- HoBaLi3O4 (space group Pc): r²SCAN density 5.25 g/cm³, energy above competing phases 79 meV/atom
- CuS2 (space group Pnma): r2SCAN+rVV10 shear modulus 30 GPa, Young's modulus 79 GPa
- CaLa2Fe3Ru3Si6 (space group I-4m2): r²SCAN density 6.21 g/cm³, energy above competing phases 52 meV/atom, cohesive energy 5.36 eV/atom, states at Fermi level 0.44 per eV per atom
- BiNbSb2Te6 (space group P-3m1): r2SCAN+rVV10 formation energy -0.14 eV/atom
- Nb3Si2 (space group P4/mbm), spin polarisation off: r²SCAN calculated band gap 0.00 eV
- AlScTe3 (space group Pnma), spin polarisation off: r2SCAN+rVV10 calculated band gap 1.17 eV
- TaNb7Mn16Sn8 (space group Fm-3m), double counting: fixed, bands: pbesol, kelvin: 600: PBEsol+DMFT at 600 K with a fixed double counting magnetic ions' share of the states at the poorer edge of the gap by DMFT, taken as 0 if there is no gap or a wide band sets it 0.00 %
- In2SiO3 (space group C2/m): r²SCAN formation energy -1.92 eV/atom
- ZrPb3O5 (space group P2/c), spin polarisation off: r2SCAN+rVV10 density 8.62 g/cm³, cohesive energy 5.33 eV/atom
- NiPd6Se4 (space group P21212): linear response in PBEsol electron-phonon coupling λ 0.40
- orthorhombic NbO(PO4) (space group Pnma): r²SCAN formation energy -2.70 eV/atom
- Ga4ZnMnTi2 (space group P4/mmm): PBEsol magnetic moment 0.00 μB/atom
- BiCo5Ti (space group Pmmn): r²SCAN formation energy -0.03 eV/atom
- (100)-oriented P3N5 surface (space group P2_1/c): r²SCAN surface energy 0.99 J/m2
- W5N6 (space group P6_3/mcm): the learned potential PET-MAD, at its own relaxed structure and not DFT's volume in a learned potential, at its own relaxed structure 10.54 Å³ per atom, formation energy in a learned potential, at its own relaxed structures -0.316 eV per atom, energy above rivals in a learned potential, at its own relaxed structures 187 meV per atom
- Zn2Cu3O5 (space group P2/m): r²SCAN magnetic moment 0.00 μB/atom
- MgGeO4H2 (space group P2_1): HSE06+D3 calculated least direct gap 5.41 eV, density 4.42 g/cm³
- ZnFeMg2Ge2 (space group P4/nmm): r²SCAN largest atomic moment 2.66 μB, magnetisation 0.00 T, size of the spin polarisation at Fermi level 0.00 %, lead of parallel spins over the best other order -25 meV per magnetic atom
- TiF4 (space group P-42_1m): r2SCAN+rVV10 volume 12.2 Å³/atom
- Al5Sb4P (space group P-4m2): r2SCAN+rVV10 magnetic moment 0.00 μB/atom
- Ta2FeMnSr2Ba2O12 (space group C2/m): HSE06 calculated least direct gap 2.11 eV
- BaMgO2 (space group P3121), (01-12) surface: r²SCAN surface energy 1.08 J/m2
- Mn4Ti5 (space group P-31m): r²SCAN bulk modulus 50 GPa
- Y2MoN4 (space group Fddd): r²SCAN formation energy -1.37 eV/atom